compound & symmetry & system & functional & remark & result \\
\hline
triclinic Mg$_{2}$O$_{7}$V$_{2}$ & P-1 & - & r2SCAN meta-GGA & - & net magnetic moment 0.0 μB/atom \\
trigonal BaO$_{6}$Ru$_{2}$ & P-31m & - & r2SCAN meta-GGA & - & shear modulus 38 GPa; Young's modulus 100 GPa \\
cubic InPt$_{2}$Zr & Fm-3m & - & r2SCAN meta-GGA & - & bulk modulus 174 GPa \\
triclinic O$_{12}$Sc$_{2}$Se$_{4}$Sr & P-1 & - & r²SCANh & - & volume 15 Å³/atom \\
orthorhombic AsHfSe & Immm & (0 1 1) face & r2SCAN meta-GGA & - & work function 5.0 eV \\
cubic Ca$_{3}$MgSe$_{4}$ & Pm-3m & - & r²SCAN+rVV10 & - & density 3.89 g/cm³; energy above competing phases 45 meV/atom; cohesive energy 4.48 eV/atom \\
tetragonal B$_{18}$Ba$_{2}$Sr & P4/mmm & - & Boltzmann equation in r²SCAN & without scattering by electrons & ratio of the best direction's lattice thermal conductivity to the worst's at 300 K by the Boltzmann equation in r2SCAN 1.40; lattice thermal conductivity in its worst direction at 300 K by the Boltzmann equation in r2SCAN 31.01 W/(m K); mean lattice thermal conductivity in r2SCAN at 300 K 39.2 W/(m K) \\
orthorhombic GeS & Cmc2$_{1}$ & - & r²SCAN+rVV10 & - & shear modulus 16 GPa; Young's modulus 40 GPa \\
KBaBP2O8 & Cc & (021) surface & r2SCAN meta-GGA & - & surface energy 0.7 J/m2 \\
cubic In$_{2}$OY$_{6}$ & Fm-3m & - & r²SCAN, with independent particles & - & film's extinction coefficient k at 365 nm 1.70; film's refractive index n at 365 nm 2.01 \\
rhombohedral AsBiSe$_{2}$Te & R3m & - & HSE06+D3 & - & net magnetic moment 0.0 μB/atom \\
rhombohedral CoIrO$_{6}$Sr$_{3}$ & R-3c & - & r2SCAN meta-GGA & the magnetic order is undecided & net magnetic moment 0.4 μB/atom \\
tetragonal Pt$_{4}$Ta$_{3}$ & I4/mmm & (1 1 4) face & r2SCAN meta-GGA & - & surface energy 2.2 J/m2 \\
CsAu2Sn2 & C2/m & - & r2SCAN meta-GGA & - & net magnetic moment 0.0 μB/atom \\
alpha-Cu3V2O8 & P-1 & - & Boltzmann equation in r²SCAN+U & - & share of the lattice thermal conductivity that is tunnelling between modes at 300 K by the Boltzmann equation in r2SCAN+U 15.00 %; mean width of the phonons, as a share of their frequency, at 300 K by the Boltzmann equation in r2SCAN+U 3.90 % \\
trigonal InSe$_{3}$Si & P-31m & (0001) face & r²SCAN+rVV10 & - & surface energy 0.1 J/m2 \\